{"formula": "Ta_Ir at the Σ5 (310)[001] STGB of CsCl-type IrAl", "case": "Ir substitutional site, 2.1 Å off the boundary plane, 1 solute/0.85 nm²", "xc": "r2SCAN meta-GGA", "remark": "not checked against measurements", "energy of the segregated solute minus that of the solute on a substitutional site in bulk IrAl [eV]": -0.51}